Simulation summary

formula	symmetry	lab value	theory	theoretical Eg^SOC [eV]
HfRhPdZn	F-43m	-	DFT-r2SCAN	0.00
NbS4I	C2/c	-	DFT-HSE06	0.00
Mg2Ag4Sn	Immm	-	DFT-r2SCAN	0.00
Ba3Bi4O12	Im-3m	-	DFT-HSE06	0.00
Ni3SnSb5	P2/m	-	DFT-r2SCAN	0.00
Rb2CeCu3Te5	C2/m	-	r²SCAN+rVV10	0.00
CuAgAu6	P4/mmm	-	DFT-r2SCAN	0.00
Y3In3ZrTe8	R-3m	-	DFT-HSE06	0.00
Cr2Ni9Sb	P4/mmm	-	DFT-r2SCAN	0.00
Ni5Sn3	C2/c	-	DFT-r2SCAN	0.00
Tl2SrV3F12	C2/m	-	r²SCAN+U	0.00
Nb3Ir	Pm-3n	band gap = 0 eV (A15, a metal, no gap)	DFT-r2SCAN	0.00
Pd9AuIn2	P4/mmm	-	DFT-r2SCAN	0.00
PtGa	P63/mmc	PtGa (B20, P213): band gap = 0 eV (a metal, no gap)	DFT-r2SCAN	0.00
YbRh(CO3)2	P-1	-	DFT-r2SCAN	0.00
Sc7Pd2TeSe	Imm2	-	DFT-r2SCAN	0.00
hydrogen telluride	P21/m	-	DFT-HSE06	0.00
Ba2Pd4InSn3	P-4m2	-	DFT-r2SCAN	0.00
Fe3ZnSb8	P2/m	-	DFT-r2SCAN	0.00
Pu2H5	I41/amd	-	DFT-r2SCAN	0.00
CoAlAm3S7	P63	-	DFT-r2SCAN	0.00
RuIr2Cu	P4/mmm	-	DFT-r2SCAN	0.00
CaPtAl9	P63/mmc	-	DFT-r2SCAN	0.00
PdSbAs	P213	-	DFT-r2SCAN	0.00